DFT results

With PBE, we obtain for the (010) surface of GaAl3N4 (Cm) (7.9 Å film) an E_vac − E_CBM of 3.31 eV.
With PBE+D3(BJ), we obtain for an isolated sheet of InTe (R3m, no. 160) (3 layers thick) (remark: doubtful) an E_vac − E_CBM of 4.19 eV.
With HSEsol, we obtain for an isolated sheet of CdGeBr4Cl2 a calculated energy gap of 2.98 eV.
Calculations on an oxygen substitutional on nitrogen (site 1 of 3) in ZrTi4N5 (R-3m, no. 166) (substituted fraction x = 1/20) with PBEsol yield a density of electronic states g(E) within roughly 0.4 eV on either side of the Fermi level of 0.387 states/eV per atom.